DFT results

formula & case & method & remark & initial-state In 1s binding-energy shift (relative to its element's mean in the defect-free film) [eV] & initial-state In 1s binding-energy shift (relative to the same atom without the defect) [eV] \\
\hline
amorphous In2O3 & In atom (bonded to 6 O; to 5 O without the defect; 2.52 Å from the defect) at interstitial H (charge -1; as a hydroxyl; nearest metals In at 2.5 Å, In at 2.7 Å, In at 2.9 Å, In at 2.9 Å and In at 3.1 Å) & r²SCAN & not checked against measurements; a learned potential made the glass; the structure isn't a minimum in HSE06; it may ionize in a larger cell; metals trap two of the electrons, and in HSE06 such forms are almost never as stable as charge +1; without the cell's charged background, about 0.2 eV higher per unit of positive charge; with the core hole its sign may differ & -0.48 & -0.36 \\